Q: What does PBEsol give for Zn2CaRb2SeS3 (Cm)?
A: The Hill shear modulus is 18.80 GPa, the isotropic Young's modulus in the Voigt–Reuss–Hill (VRH) scheme is 47.06 GPa, the maximum zone-centre phonon frequency ω_max of the modelled cell is 321.5 cm⁻¹, the Rb2CaZn2Se4–Rb2CaZn2S4 mixing energy (C2/m endmembers as reference) is -0.960 meV atom⁻¹, the Poisson's ratio (Hill) is 0.251 and the longitudinal sound velocity v_l (polycrystalline) is 3.851 km/s.

Q: What does SevenNet-0 (machine-learned potential) give for Sn3AuNi (P21/c)?
A: The Hill shear modulus is 7.42 GPa, the isotropic Young's modulus in the Voigt–Reuss–Hill (VRH) scheme is 21.47 GPa, the Poisson's ratio (Hill) is 0.446, the longitudinal sound velocity v_l (polycrystalline) is 2.826 km/s, the transverse sound velocity v_t of the polycrystalline aggregate is 0.884 km/s and the Debye temperature (elastic) is 108.0 K.

Q: What does PET-OMat-S (machine-learned potential) give for IrCrVSi (F-43m)?
A: The Hill shear modulus is 90.22 GPa, the isotropic Young's modulus in the Voigt–Reuss–Hill (VRH) scheme is 241.5 GPa, the c11 is 402.8 GPa, the c12 is 172.8 GPa, the c44 is 76.65 GPa and the Poisson's ratio (Hill) is 0.339.

Q: What does SevenNet-l3i5 (machine-learned potential) give for Sc6Y2Sb3As5 (Imm2)?
A: The Hill shear modulus is 33.21 GPa, the isotropic Young's modulus in the Voigt–Reuss–Hill (VRH) scheme is 86.21 GPa, the maximum zone-centre phonon frequency ω_max of the modelled cell is 254.6 cm⁻¹, the YSc3Sb4–YSc3As4 mixing energy (Cmmm endmembers as reference) is 57.19 meV atom⁻¹, the Poisson's ratio (Hill) is 0.298 and the longitudinal sound velocity v_l (polycrystalline) is 4.709 km/s.